crystal  space group  case  theory  remark  equilibrium activation energy of diffusion by N vacancies, from its most stable site (V-rich) [eV]  equilibrium activation energy of diffusion by N vacancies, from its most stable site (N-rich) [eV]
NV  P-6m2  dissolved Rh, chemical-potential range limited by precipitation of the pure elements or by vacancies forming spontaneously, without other compounds as competing phases  r2SCAN  this method missed its lab check; may not be converged with the cell's size; this route is in doubt  5.58  13.71